Computed values

cubic PaSc3Pd12 (space group Im-3m), spin-orbit: if heavy by Ziman's formula (on r2SCAN's electron-phonon coupling, with PBEsol's spin-orbit correction) -> phonon-limited TCR at 300 K (r2SCAN, including any SOC correction) 0.366 % per K
tetragonal YZn12 (space group I4/mmm) by r²SCAN -> modulus of rigidity 61.3 GPa, modulus of elasticity 151 GPa
orthorhombic Nb3B4 (space group Immm) by r²SCAN -> London magnetic penetration depth of the defect-free crystal 39 nm, ξ0 (clean limit, r2SCAN + any SOC correction) 3485 nm, electron–phonon coupling constant times mean square phonon energy (r2SCAN, including any spin–orbit correction) 756 meV², logarithmic average phonon frequency ω_log in r2SCAN, including any spin-orbit correction 35.9 meV
tetragonal AgAl3As2Se2 (space group P-4m2) by HSE06 -> smallest HSE06 direct gap between the first and second conduction bands near the band edge (up to 5 eV) 0.11 eV